## NbWTiO9 (space group P3m1)
GGA-PBEsol results
remark: doubtful: the cell isn't fully relaxed
net spin moment: 0.03 μ_B/atom

## Ti3Te4 (space group R-3m)
optB86b-vdW results
net spin moment: 0.46 μ_B/atom